Computed values

[r2SCAN on HSE06 geometries] zinc-blende gallium(III) arsenide in F-43m, S-vacancy pair (S_As–V_Ga), charge -1, spin 1/2, about Cs symmetry, nucleus: As with 4 Ga at 2.45 to 2.47 Å, 4.17 Å from the atom with the most spin, mean of 2 alike (remark: rough, as it's sensitive to the k-mesh): ⁷⁵As nuclear quadrupole coupling constant = 9.74 MHz